DFT results

Within ωB97X-D3(BJ), an intermediate in the insertion reaction MoOCl₃ + SiH₂ → MoO(SiH₂Cl)Cl₂ in the gas phase (doublet, with both the old and the new bonds) is found to have a distance between the Mo and Cl atoms whose bond is broken in the reaction of 2.55 angstrom, a Mayer bond order (MBO) of the Mo–Cl bond cleaved during the reaction of 0.47, a d(Mo–Si) for the bond formed by the reaction of 2.46 angstrom, a bond order (Mayer) of the Mo–Si bond formed on going from reactants to products of 0.90, a d(Si–Cl) for the bond formed by the reaction of 2.15 angstrom and a bond order (Mayer) of the Si–Cl bond formed on going from reactants to products of 0.87. An In atom (with a share of the trapped electrons; neighbours O at 2.13, 2.13, 2.15 and 2.34 Å; nearest metal In at 2.92 Å; 5.3 Å from the defect) at interstitial H (charge -1; as a hydroxyl; nearest metals Zn at 2.4 Å, Ga at 2.6 Å, In at 2.6 Å, In at 2.9 Å and Zn at 3.2 Å) in InGaZnO₄ with an amorphous structure was studied in LAK on r2SCAN geometries (remark: such values missed their lab check, which had only other elements; a learned potential made the glass; it may ionize in a larger cell; metals trap two of the electrons, and in HSE06 such forms are almost never as stable as charge +1; includes a lasting rearrangement of the glass), where its nuclear quadrupole interaction constant C_Q(¹¹⁵In) equals -141 MHz and its quadrupole asymmetry parameter η equals 0.40. The N_O–Vac_O complex in monoclinic hafnium(IV) oxide (P2₁/c, no. 14) (O site (3 × Hf, 2.04–2.14 Å), q = +3) was studied in r2SCAN (remark: such values missed their lab check), where its initial-state O 1s BE shift vs. pristine bulk (one atom, 4.5 Å from defect center) equals 0.78 eV and its initial-state O 1s BE shift vs. pristine bulk (one atom, 4.9 Å from defect center) equals 0.87 eV. the dissociation AlF* → Al* + F* on Al/Ir-terminated IrAl(110) was studied in r2SCAN+rVV10//rev-vdW-DF2 (remark: this method puts whole depositions too far uphill), where its reaction energy at infinite separation of the adsorbed species equals 1.82 eV. An In atom (bonded to 5 O; 3.74 Å from the defect) at an O vacancy (charge 0; the missing O was bonded to 2 Ga and 1 Zn; nearest metals Ga at 1.4 Å, Ga at 1.5 Å, Zn at 2.1 Å, Ga at 2.8 Å and Ga at 3.7 Å) in a-InGaZnO (In:Ga:Zn = 2:1:1) was studied in r2SCAN (remark: not checked against measurements; a learned potential made the glass; with the core hole its sign may differ), where its In 1s binding energy shift in the initial-state approximation, relative to the In mean in the pristine film equals -0.09 eV and its In 1s binding energy shift without final-state effects, relative to the same atom in the absence of the defect equals 0.20 eV. the gas-phase dissociative electron attachment e⁻ + HfF2(OH)2 → HfF2(OH) + OH⁻ was studied in ωB97M-V//ωB97X-D3(BJ) (remark: not checked against measurements), where its thermochemical threshold at 0 K equals 4.06 eV. H at the Σ13 (510)[001] STGB in fcc Cu (0.98 nm² per solute atom) was studied in PBEsol (remark: only its sign in r2SCAN was checked against measurements), where its effect of solute on work of separation, per solute atom, Rice-Wang (positive = cohesion-enhancing, negative = embrittling), ground-state solute site on either fracture surface equals -0.35 eV. Within HSE06 (partly with r2SCAN force constants) + T-matrix and Boltzmann transport, In on Si's site in beta-Si3N4 (P63/m) (charge -3, In relaxed off the site, like an interstitial beside a vacancy, no free-carrier scattering, 1e20 defects/cm³, averaged over directions) (remark: the same calculation in r2SCAN missed its lab check on dopants that give free carriers; the defect's scattering is probably a little low; this method makes the pure crystal's conductivity far too high; a defect's relative effect may be much too large) is found to have a κ_L reduction at 300 K of 71 %. An O atom (bonded to 1 In, 1 Ga and 1 Zn; 2.70 Å from the defect) at an O vacancy holding two H (charge +2; as one H on metal and a hydroxyl; the missing O was bonded to 1 Ga and 3 Zn; nearest metals Ga at 1.7 Å, Zn at 2.1 Å, Zn at 2.2 Å, Zn at 2.7 Å and Ga at 3.0 Å) in a-InGaZnO (In:Ga:Zn = 1:3:2) was studied in r2SCAN (remark: not checked against measurements; a learned potential made the glass; includes a lasting rearrangement of the glass; without the cell's charged background, about 0.2 eV higher per unit of positive charge; with the core hole its sign may differ), where its O 1s binding energy shift in the initial-state approximation, relative to the O mean in the pristine film equals -0.47 eV and its O 1s binding energy shift without final-state effects, relative to the same atom in the absence of the defect equals 0.17 eV. cyclo[C(CH2CH3)(SiH3)CHCHCHCH] adsorbed on Ni/Si-terminated NiSi(010) (axes b < a < c) was studied in detailed balance with unit sticking on r2SCAN+rVV10//rev-vdW-DF2 (remark: the same calculation in rev-vdW-DF2 missed its lab check on binding energies), where its base-10 logarithm of the desorption rate constant in s⁻¹ at 200 °C equals -13.9, its base-10 logarithm of the desorption rate constant in s⁻¹ at 300 °C equals -7.9 and its base-10 logarithm of the desorption rate constant in s⁻¹ at 400 °C equals -3.7. Within r2SCAN with HSE06 band edges, Ir_Zr in polar orthorhombic zirconium(IV) oxide (remark: spin-orbit coupling matters here, and is left out; less sure for a partly filled d or f shell; the host's gap may be too narrow) is found to have a transition level (-/3-) above E_v of 3.85 eV and a transition level (-/3-) below E_c of 1.65 eV. the electron-induced loss of a singly charged fluorine cation from gas-phase ZrF₂(OH)₂ leaving neutral ZrF(OH)₂ and 2 free electrons was studied in CCSD(T)//ωB97X-D3(BJ) (remark: not checked against measurements), where its thermochemical threshold at 0 K equals 24.05 eV. gaseous CF3CH=CHCF3 (name: (E)-1,1,1,4,4,4-hexafluoro-2-butene) was studied in ωB97M-V without VV10//ωB97X-D3(BJ), where its net dipole moment equals 0.00 D and its isotropic static electronic polarizability equals 8.23 Å³. Within TASK on r2SCAN geometries, Ga-doped Si₃Ge (P-4m2, 1.5×10²¹ cm⁻³, 12.5% of Ge sites substituted) (ordered alloy supercell, periodic charge-neutral doping, pristine r2SCAN lattice constants, SOC not included) (remark: the same calculation in HSE06 missed its lab check) is found to have an optical effective mass of the valence-band holes of 0.343 mₑ and an ω_p (unscreened) of 2.46 eV. Within ωB97M(2) with measured sublimation enthalpies and rev-vdW-DF2's formation energy of the solid, the reaction Ti(CH3)2Cp2(g) + 2 SiH3CH3(g) → TiSi2(s) + 14/5 CpH(g) + 28/5 H2(g) (remark: the same calculation in ωB97M-V missed its lab check) is found to have a reaction enthalpy at 298 K of 2.58 eV. interstitial H at the (211) twin boundary in C11b WSi₂ (0.85 nm² per solute atom) was studied in r2SCAN (remark: not checked against measurements), where its effect of solute on work of separation, per solute atom, Rice-Wang (positive = cohesion-enhancing, negative = embrittling), ground-state solute site on either fracture surface equals -1.27 eV, its change in ideal work of separation per area, solute in its most stable free-surface site on either side equals -0.24 J m-2 and its ΔE_seg,surf vs interstitial site in bulk WSi₂, most stable site on either fracture surface, negative if bound equals -2.08 eV. Within rev-vdW-DF2//r2SCAN+rVV10, the reaction Sn(acac)3* + Hacac(g) → Sn(acac)4* + H* (on O) at a top Sn atom (originally bonded to 5 O) on clean rutile SnO₂(110) surface (cell area 1.29 nm²) (remark: not checked against measurements; a state may be metastable; crowded by its periodic images; sensitive to the slab's thickness) is found to have a ΔE of ligand uptake of -1.20 eV. Within PBEsol, CaIrSi3 (I4mm) (r2SCAN structure) is found to have a ρ₀λ product along a (constant mean free path approximation) of 17.2 ×10⁻¹⁶ Ω m², a resistivity–mean free path product for transport along c, constant-λ approximation of 13.1 ×10⁻¹⁶ Ω m² and a ρ_0λ from the directionally averaged conductivity in the constant-mean-free-path approximation of 15.6 ×10⁻¹⁶ Ω m². Within RPBE, Pb solute atom in the Σ9 (221)/[11̄0] symmetric tilt GB of face-centred cubic Al (0.96 nm² per solute atom) (remark: only its sign in r2SCAN was checked against measurements) is found to have a change in Griffith work of interfacial separation per solute atom (Rice-Wang, negative if embrittling), solute kept at the site where cleavage finds it of -1.05 eV. Within r2SCAN-D4//ωB97X-D3(BJ), H-atom loss on electron ionization of gaseous WHF₂ (products: WF₂⁺ + H + 2 e⁻) (remark: not checked against measurements; a ground state's spin is unsure) is found to have a thermochemical threshold at 0 K of 11.06 eV. CH₂CHCHC on the (110) surface of molybdenum was studied in optB88-vdW//rev-vdW-DF2 (remark: the same calculation in rev-vdW-DF2 missed its lab check), where its formation energy (reference species: CH₄(g), H₂(g)) equals 2.65 eV. Within HSE06 + transition-state theory with r2SCAN prefactors, interstitial H in non-crystalline Ga₂O₃ (averaged over sites) (remark: a learned potential made the glass; not checked against measurements) is found to have a log10(rate/s⁻¹) at T = 100 °C, Grotthuss-type proton hop from O to O with the lowest barrier, charge +1 of 4.6, a log10(rate/s⁻¹) at T = 250 °C, Grotthuss-type proton hop from O to O with the lowest barrier, charge +1 of 7.0 and a log10(rate/s⁻¹) at T = 400 °C, Grotthuss-type proton hop from O to O with the lowest barrier, charge +1 of 8.4. the aqueous cleavage of the B-O bond of B(OH)2-OSi(OH)3 (a cluster model of borosilicate glass) by HF with acetic acid (3 further explicit waters, etchant at 1 mol/L, its parts already together, associative path) was studied in PBE0-D3(BJ)/SMD//B3LYP-D4 (remark: this method missed its lab check; in ωB97M-V/SMD it lies below a neighboring minimum, so is no barrier from that side), where its G(TS2) − G(separated reactants) for H transfer at 25 °C equals 18.1 kJ/mol. Within r2SCAN, substitutional Ta solute on the Rh site at a coherent (111) twin boundary in elemental rhodium (Fm3̄m, no. 225) is found to have a Bader charge of Ta at the site nearest the fault plane of 1.61 e, a nearest-neighbour distance of Ta at the site closest to the fault plane of 2.683 angstrom, a QTAIM charge of Ta at a site remote from the fault of 1.62 e, a shortest bond length of Ta in the bulk-like region away from the fault of 2.681 angstrom and a relaxation volume far from the fault of 3.5 Å³.